benzene adsorbed on bare anatase TiO2(101), molecular adsorption, coverage 0.86 nm⁻²; r²SCAN+rVV10; net Bader charge on the adsorbate: 0.05 e; vacuum level shift on adsorption: -0.30 eV